the transition state for diffusion of C into the Rh(110) surface, 1.6 C atoms/nm², between its most stable site on the surface and that up to 2.15 Å deep
functional: rev-vdW-DF2
signed vertical distance of C above the clean slab's top atoms: 0.25 Å
distance from the carbon atom to its nearest rhodium neighbor: 1.81 Å
Bader net atomic charge Q(C): -0.34 e

interstitially dissolved C in the subsurface region of CoAl(110) terminated by Al and Co, 1.5 C atoms/nm², most stable site up to 2.15 Å deep
functional: rev-vdW-DF2
signed vertical distance of C above the clean slab's top atoms: -0.90 Å
distance from the carbon atom to its nearest cobalt neighbor: 1.85 Å
distance from the carbon atom to its nearest aluminum neighbor: 1.99 Å
Bader net atomic charge Q(C): -1.51 e

interstitial C in the Mo(110) subsurface, 1.8 C atoms/nm², most stable site 2.15 to 4.3 Å deep
functional: rev-vdW-DF2
signed vertical distance of C above the clean slab's top atoms: -3.20 Å
distance from the carbon atom to its nearest molybdenum neighbor: 1.97 Å
Bader net atomic charge Q(C): -1.40 e

C in place of one Si atom 5.1 Å below the Si/Ti-terminated Ti5Si3(0001) surface
functional: rev-vdW-DF2
signed vertical distance of C above the clean slab's top atoms: -5.20 Å
deviation of the carbon atom from the regular lattice position: 0.25 Å
distance from the carbon atom to its nearest titanium neighbor: 2.26 Å
Bader net atomic charge Q(C): -1.82 e
maximum relaxation distance of any host atom: 0.22 Å

C/Pd(111), 1.7 C atoms/nm², most stable site
functional: rev-vdW-DF2
signed vertical distance of C above the clean slab's top atoms: 0.96 Å
distance from the carbon atom to its nearest palladium neighbor: 1.88 Å
Bader net atomic charge Q(C): -0.18 e

Al-terminated θ-CuAl2(001) surface with one Al atom at 2.3 Å depth replaced by C, C relaxes off the site
functional: rev-vdW-DF2
remark: a whole plane shifted sideways, so it may depend on the slab's size; metastable, as a structure with a displaced host atom lies lower
signed vertical distance of C above the clean slab's top atoms: -0.67 Å
deviation of the carbon atom from the regular lattice position: 1.91 Å
distance from the carbon atom to its nearest aluminum neighbor: 1.97 Å
distance from the carbon atom to its nearest copper neighbor: 2.09 Å
Bader net atomic charge Q(C): -2.49 e
maximum relaxation distance of any host atom: 1.10 Å

saddle-point configuration for an inward C hop at the Ru(0001) surface, 1.7 C atoms/nm², between its most stable site on the surface and that up to 2.15 Å deep
functional: rev-vdW-DF2
signed vertical distance of C above the clean slab's top atoms: 0.06 Å
distance from the carbon atom to its nearest ruthenium neighbor: 1.85 Å
Bader net atomic charge Q(C): -0.62 e

C in place of one Si atom 2.5 Å below the Si-terminated tetragonal WSi2(112) surface
functional: rev-vdW-DF2
signed vertical distance of C above the clean slab's top atoms: -2.87 Å
deviation of the carbon atom from the regular lattice position: 0.66 Å
distance from the carbon atom to its nearest silicon neighbor: 1.95 Å
distance from the carbon atom to its nearest tungsten neighbor: 2.23 Å
Bader net atomic charge Q(C): -1.68 e
maximum relaxation distance of any host atom: 1.06 Å